Calculated properties

Compound  Space group  Method  Remark  Energy of mixing from Bi2Sb2Se3Te3 and Bi2Sb2Se3S3 in the Pm structure [meV/atom]
Bi2Sb2Se3TeS2  Pm, monoclinic  PBEsol+D3(BJ)  doubtful: it includes the strain energy of another functional's geometry  -0.170